Simulation summary

- Ac2NBr3 (Ibam): r²SCAN+rVV10 energy above the ground-state hull 0.0 meV atom⁻¹, cohesion energy 5.04 eV/atom, ρ 6.63 g/cm^3, ΔEf with SOC -2.211 eV/atom
- Pd4TiZrHfP4 (Pm): r2SCAN meta-GGA mean Bader charge on hafnium atoms 1.83 e, mean Bader charge on zirconium atoms 1.70 e, mean Bader charge on titanium atoms 1.52 e, mean Bader charge on palladium atoms -0.38 e, mean Bader charge on phosphorus atoms -0.89 e
- C9H10NO12Tb (P-1): r²SCAN+rVV10 energy separation ΔE to the next valence band 0.00 eV
- AlCuNiHf (P63mc): r2SCAN meta-GGA plasma energy 3.30 eV, RMS Fermi velocity 3.05 ×10⁵ m/s, product of resistivity and mean free path 15.8 ×10⁻¹⁶ Ω m², ωp,min 2.34 eV, largest principal plasma frequency 3.69 eV, resistivity–mean free path product along the best axis 13.6 ×10⁻¹⁶ Ω m²
- CrSr6N5 (P63/mcm): r2SCAN meta-GGA mean Bader charge on strontium atoms 1.40 e, mean Bader charge on chromium atoms 0.90 e, mean Bader charge on nitrogen atoms -1.86 e
- La2Bi2OS4F (P-4m2): r2SCAN meta-GGA width of the photon-energy range with hyperbolic dispersion 1.46 eV, mean imaginary dielectric constant ε₂ due to interband transitions at wavelengths of 800 to 2500 nm 7.1
- Co2NiO4 (P4122): r²SCAN+U formation energy -1.2 eV/atom
- Sn3La5O (I4/mcm): r2SCAN meta-GGA ρ × λ (worst axis) 102 ×10⁻¹⁶ Ω m², degree of spin polarization of the current 45 %